Calculated properties

## CsTaTeO6 in #74
r2SCAN results
theoretical density: 6.49 g/cm^3
E_compound − E_competing phases: -83 meV atom⁻¹
cohesive energy per atom: 5.28 eV/atom

## MnIn31As31Se in #8
r²SCAN+rVV10 results
theoretical density: 5.56 g/cm^3
E_compound − E_competing phases: 12 meV atom⁻¹
cohesive energy per atom: 3.23 eV/atom
total density of states (TDOS) at EF: 0.00 per eV per atom

## Co15Ga16Sn in #225
r2SCAN results
theoretical density: 8.99 g/cm^3
E_compound − E_competing phases: 103 meV atom⁻¹
cohesive energy per atom: 3.82 eV/atom
total density of states (TDOS) at EF: 0.30 per eV per atom

## NaBa2IrO6 in #225
r2SCAN results
theoretical density: 6.86 g/cm^3
E_compound − E_competing phases: -59 meV atom⁻¹
cohesive energy per atom: 4.91 eV/atom
total density of states (TDOS) at EF: 0.59 per eV per atom

## Y3SbS6 in #148
r²SCAN+rVV10 results
theoretical density: 3.81 g/cm^3
E_compound − E_competing phases: 60 meV atom⁻¹
cohesive energy per atom: 5.26 eV/atom

## Pd3In2P in Cmcm
r2SCAN results
theoretical density: 8.95 g/cm^3
E_compound − E_competing phases: 22 meV atom⁻¹
cohesive energy per atom: 3.95 eV/atom
total density of states (TDOS) at EF: 0.37 per eV per atom

## HfVAlC in P63mc
PBEsol results
theoretical density: 8.03 g/cm^3
E_compound − E_competing phases: 104 meV atom⁻¹
total density of states (TDOS) at EF: 0.38 per eV per atom

## SbN in #198
r²SCAN+D4 results
theoretical density: 6.47 g/cm^3
E_compound − E_competing phases: 326 meV atom⁻¹

## Ni3Pd in Pmma
r2SCAN results
theoretical density: 10.00 g/cm^3
E_compound − E_competing phases: 40 meV atom⁻¹
cohesive energy per atom: 4.48 eV/atom
total density of states (TDOS) at EF: 1.22 per eV per atom

## Ca4SiTe2 in #122
r2SCAN results
theoretical density: 3.61 g/cm^3
E_compound − E_competing phases: 59 meV atom⁻¹
cohesive energy per atom: 3.78 eV/atom

## BaRh4Si3 in #123
r2SCAN results
theoretical density: 7.25 g/cm^3
E_compound − E_competing phases: 24 meV atom⁻¹
cohesive energy per atom: 5.58 eV/atom
total density of states (TDOS) at EF: 0.30 per eV per atom

## Cd7I12 in #10
r²SCAN+rVV10 results
theoretical density: 5.29 g/cm^3
E_compound − E_competing phases: 26 meV atom⁻¹
cohesive energy per atom: 2.05 eV/atom

## Na2CuV2O8 in P21
r²SCAN+U results
theoretical density: 3.29 g/cm^3
E_compound − E_competing phases: 151 meV atom⁻¹

## SnSbO4 in #65
r²SCAN+rVV10 results
theoretical density: 6.62 g/cm^3
E_compound − E_competing phases: 159 meV atom⁻¹
cohesive energy per atom: 4.55 eV/atom
total density of states (TDOS) at EF: 0.18 per eV per atom

## In3AsP2 in #9
r²SCAN+rVV10 results
theoretical density: 5.06 g/cm^3
E_compound − E_competing phases: 2 meV atom⁻¹
cohesive energy per atom: 3.37 eV/atom

## La4O5Te in I-4
r2SCAN results
theoretical density: 6.34 g/cm^3
E_compound − E_competing phases: 80 meV atom⁻¹
cohesive energy per atom: 6.63 eV/atom

## Li10Mg(PO4)4 in #6
HSE06 results
theoretical density: 2.51 g/cm^3
E_compound − E_competing phases: 36 meV atom⁻¹

## SrPd7ClF15 in R3
r2SCAN results
theoretical density: 5.88 g/cm^3
E_compound − E_competing phases: 39 meV atom⁻¹
cohesive energy per atom: 3.56 eV/atom

## HfTiO4 in #141
r2SCAN results
theoretical density: 6.62 g/cm^3
E_compound − E_competing phases: 108 meV atom⁻¹
cohesive energy per atom: 7.19 eV/atom
lab value: HfTiO4 (Pbcn): density = 7.21 g/cm³

## LaNd2O4 in #166
r2SCAN results
theoretical density: 7.21 g/cm^3
E_compound − E_competing phases: 93 meV atom⁻¹
total density of states (TDOS) at EF: 0.28 per eV per atom

## Y3Bi5O8I4Br4 in #35
r²SCAN+rVV10 results
theoretical density: 6.99 g/cm^3
cohesive energy per atom: 4.44 eV/atom

## TlIn15Sn16O56 in #166
r2SCAN results
theoretical density: 7.29 g/cm^3
E_compound − E_competing phases: 97 meV atom⁻¹
cohesive energy per atom: 4.57 eV/atom

## Li2Cu2Mg2PH4Br9 in #1
r2SCAN results
theoretical density: 3.30 g/cm^3
E_compound − E_competing phases: 32 meV atom⁻¹
cohesive energy per atom: 2.93 eV/atom

## CaBeSi2S6 in #1
r²SCAN+rVV10 results
theoretical density: 2.43 g/cm^3
E_compound − E_competing phases: 87 meV atom⁻¹
cohesive energy per atom: 4.54 eV/atom

## Rh4Pd2Be5 in #139
r2SCAN results
theoretical density: 9.14 g/cm^3
E_compound − E_competing phases: 10 meV atom⁻¹
cohesive energy per atom: 5.05 eV/atom
total density of states (TDOS) at EF: 0.50 per eV per atom

## LuZn3AuO5 in R3m
r2SCAN results
theoretical density: 8.15 g/cm^3
E_compound − E_competing phases: 36 meV atom⁻¹
cohesive energy per atom: 4.57 eV/atom

## Ti2Bi in #142
r2SCAN results
theoretical density: 7.92 g/cm^3
E_compound − E_competing phases: 7 meV atom⁻¹
cohesive energy per atom: 4.12 eV/atom
total density of states (TDOS) at EF: 0.54 per eV per atom

## TlBaZr2O6 in #225
r2SCAN results
theoretical density: 7.04 g/cm^3
E_compound − E_competing phases: 126 meV atom⁻¹
cohesive energy per atom: 6.18 eV/atom
total density of states (TDOS) at EF: 0.22 per eV per atom

## NiF3 in #148
r²SCAN+U results
theoretical density: 4.48 g/cm^3
E_compound − E_competing phases: -94 meV atom⁻¹

## TiSn7O16 in #71
r2SCAN results
theoretical density: 6.61 g/cm^3
E_compound − E_competing phases: 15 meV atom⁻¹
cohesive energy per atom: 5.08 eV/atom

## BaMg16Zn15Te32 in #121
r2SCAN results
theoretical density: 4.55 g/cm^3
E_compound − E_competing phases: 43 meV atom⁻¹
cohesive energy per atom: 2.76 eV/atom

## Hf12Re3Os6Ag5 in #65
r2SCAN results
theoretical density: 15.91 g/cm^3
E_compound − E_competing phases: 32 meV atom⁻¹
cohesive energy per atom: 6.68 eV/atom
total density of states (TDOS) at EF: 0.37 per eV per atom